DFT results

Zn/Ta co-substituted AlN in the layered hexagonal phase, kept flat, with cation-site fractions of 16.7% and 8.33%, respectively, σ = 0, single SQS configuration, Al₃₆Zn₈Ta₄N₄₈
functional: HSE06 on r2SCAN+rVV10 geometries
remark: not checked against measurements
energy relative to the wurtzite phase: 201.5 meV per formula unit

Li/Sc co-doped zinc-blende ZnO (25% Li and 25% Sc, as fractions of cation sites), σ = 0, single SQS configuration, Zn₂₄Li₁₂Sc₁₂O₄₈
functional: r²SCAN
remark: not checked against measurements
energy relative to the wurtzite phase: 62.6 meV per formula unit

zinc blende GaN doped with Zr on 6.25% of cation sites, charge-compensated by cation vacancies on 2.08% of cation sites, σ = 0, single SQS configuration, Ga₄₄Zr₃N₄₈
functional: PBEsol
remark: not checked against measurements
energy relative to the wurtzite phase: 20.2 meV per formula unit

NaCl-type AlN with In substituting 16.7% of the cations, σ = 0, single SQS configuration, Al₄₀In₈N₄₈
functional: r²SCAN
remark: the same calculation in r2SCAN+rVV10 missed its lab check
energy relative to the wurtzite phase: 532.7 meV per formula unit

cation-deficient rocksalt Al₀.₇₅Sc₀.₂₅N with 12.5% Ti and 4.17% compensating vacancies on the cation sublattice, σ = 0, single SQS configuration, Al₂₈Sc₁₂Ti₆N₄₈
functional: r²SCAN
remark: the same calculation in r2SCAN+rVV10 missed its lab check
energy relative to the wurtzite phase: 75.0 meV per formula unit

Al-substituted Ga₀.₇₅Sc₀.₂₅N in the layered hexagonal phase, kept flat, with Al at 16.7% cation-site occupancy, σ = 0, single SQS configuration, Ga₂₈Sc₁₂Al₈N₄₈
functional: HSE06 on r2SCAN+rVV10 geometries
remark: not checked against measurements
energy relative to the wurtzite phase: 243.5 meV per formula unit

Er-doped zinc-blende GaN (8.33% of cations replaced), σ = 0, single SQS configuration, Ga₄₄Er₄N₄₈
functional: PBEsol
remark: not checked against measurements
energy relative to the wurtzite phase: 21.7 meV per formula unit

rock salt GaN with Mg on 2.08% of the cation sites and O on 2.08% of the anion sites, stress-free, one quasi-random Ga47MgN47O cell
functional: PBEsol
remark: the same calculation in r2SCAN+rVV10 missed its lab check
energy relative to the wurtzite phase: 822.0 meV per formula unit

Lu-doped zinc-blende AlN (41.7% of cations replaced), σ = 0, single SQS configuration, Al₂₈Lu₂₀N₄₈
functional: LDA
remark: not checked against measurements
energy relative to the wurtzite phase: 101.9 meV per formula unit

zinc blende AlN with B on 8.33% of the cation sites, stress-free, one quasi-random Al44B4N48 cell
functional: r²SCAN
remark: not checked against measurements
energy relative to the wurtzite phase: 55.3 meV per formula unit

cation-deficient rocksalt GaN with 6.25% Hf and 2.08% compensating vacancies on the cation sublattice, σ = 0, single SQS configuration, Ga₄₄Hf₃N₄₈
functional: LDA
remark: the same calculation in r2SCAN+rVV10 missed its lab check
energy relative to the wurtzite phase: 700.6 meV per formula unit

NaCl-type Al₀.₇₅Sc₀.₂₅N with Y substituting 4.17% of the cations, σ = 0, single SQS configuration, Al₃₄Sc₁₂Y₂N₄₈
functional: r²SCAN
remark: the same calculation in r2SCAN+rVV10 missed its lab check
energy relative to the wurtzite phase: 237.0 meV per formula unit

Lu-substituted Ga₀.₇₅Sc₀.₂₅N in the layered hexagonal phase, kept flat, with Lu at 12.5% cation-site occupancy, σ = 0, single SQS configuration, Ga₃₀Sc₁₂Lu₆N₄₈
functional: r2SCAN+rVV10
remark: not checked against measurements
energy relative to the wurtzite phase: 180.1 meV per formula unit

zinc blende GaN with Ca on 25% of the cation sites and Si on 25% of the cation sites, stress-free, one quasi-random Ga24Ca12Si12N48 cell
functional: HSE06 on r2SCAN+rVV10 geometries
remark: not checked against measurements
energy relative to the wurtzite phase: 85.7 meV per formula unit

NaCl-type Ga₀.₇₅Sc₀.₂₅N with Gd substituting 12.5% of the cations, σ = 0, single SQS configuration, Ga₃₀Sc₁₂Gd₆N₄₈
functional: r²SCAN
remark: the same calculation in r2SCAN+rVV10 missed its lab check
energy relative to the wurtzite phase: 415.6 meV per formula unit

rocksalt Al₀.₇₅Sc₀.₂₅N co-doped with 8.33% Hf on the cation sublattice and 8.33% C on the anion sublattice, σ = 0, single SQS configuration, Al₃₂Sc₁₂Hf₄C₄N₄₄
functional: LDA
remark: the same calculation in r2SCAN+rVV10 missed its lab check
energy relative to the wurtzite phase: 38.9 meV per formula unit

zinc-blende phase of AlN in which beryllium substitutes for 2.08% of the cations and oxygen for 2.08% of the anions, σ = 0, single SQS configuration, Al₄₇BeN₄₇O
functional: r2SCAN+rVV10
remark: not checked against measurements
energy relative to the wurtzite phase: 47.7 meV per formula unit

Sc-doped zinc-blende GaN (37.5% of cations replaced), σ = 0, single SQS configuration, Ga₃₀Sc₁₈N₄₈
functional: PBEsol
remark: not checked against measurements
energy relative to the wurtzite phase: 61.1 meV per formula unit

zinc-substituted bulk AlN in the graphite-like hexagonal phase (sheets held planar, 12.5% of cations substituted, compensated by removing 4.17% of the nitrogen), σ = 0, single SQS configuration, Al₄₂Zn₆N₄₆
functional: HSE06 on r2SCAN+rVV10 geometries
remark: not checked against measurements
energy relative to the wurtzite phase: 200.7 meV per formula unit

cubic rocksalt (B1) GaN with zinc and silicon substituting 12.5% and 12.5% of the cations, respectively, σ = 0, single SQS configuration, Ga₃₆Zn₆Si₆N₄₈
functional: PBEsol
remark: the same calculation in r2SCAN+rVV10 missed its lab check
energy relative to the wurtzite phase: 777.8 meV per formula unit

cubic rocksalt (B1) GaN with magnesium and niobium substituting 16.7% and 8.33% of the cations, respectively, σ = 0, single SQS configuration, Ga₃₆Mg₈Nb₄N₄₈
functional: r2SCAN+rVV10
remark: this method missed its lab check
energy relative to the wurtzite phase: 548.8 meV per formula unit

layered hexagonal (held flat) AlN with In on 4.17% of the cation sites, stress-free, one quasi-random Al46In2N48 cell
functional: r²SCAN
remark: not checked against measurements
energy relative to the wurtzite phase: 256.4 meV per formula unit

layered hexagonal (held flat) AlN with Mg on 4.17% of the cation sites and Zr on 4.17% of the cation sites, stress-free, one quasi-random Al44Mg2Zr2N48 cell
functional: PBEsol
remark: not checked against measurements
energy relative to the wurtzite phase: 148.9 meV per formula unit

Ca/Ti co-substituted AlN in the layered hexagonal phase, kept flat, with cation-site fractions of 8.33% and 8.33%, respectively, σ = 0, single SQS configuration, Al₄₀Ca₄Ti₄N₄₈
functional: HSE06 on r2SCAN+rVV10 geometries
remark: not checked against measurements
energy relative to the wurtzite phase: 179.4 meV per formula unit